a free-standing (100) film of 8 cation layers cut from tetragonal (P42/nmc) Hf0.5Zr0.5O2 (indexed on a 3.6 × 3.6 × 5.2 Å cell, Hf and Zr in alternate planes, with 3 × (O replaced by NH) on each face per 37 Å² cell) was studied in HSE06 on r2SCAN+rVV10 geometries (remark: not checked against measurements; the bare film is only metastable; it may have no barrier to the lower form; sensitive to the arrangement of H; only metastable), where its ionisation energy change ΔIE from the bare film (bulk band-edge reference, two-face average) equals -1.83 eV.
Within r2SCAN+rVV10, a free-standing (101) film of 8 cation layers cut from polar orthorhombic (Pca21) ZrO2 (polar axis c, at -1.5% biaxial strain, with 1 × (OH⁻ added on the positive face and H⁺ added on the negative face) per 36 Å² cell) (remark: not checked against measurements; the bare film is only metastable; sensitive to the arrangement of H) is found to have an ionisation energy change ΔIE from the bare film (bulk band-edge reference, two-face average) of -0.37 eV.
a free-standing (100) film of 4 cation layers cut from polar orthorhombic (Pca21) HfO2 (polar axis c, with 2 H2O taken up on each face per 25 Å² cell) was studied in r2SCAN+rVV10 (remark: not checked against measurements; sensitive to the arrangement of H), where its ionisation energy change ΔIE from the bare film (bulk band-edge reference, two-face average) equals -1.70 eV.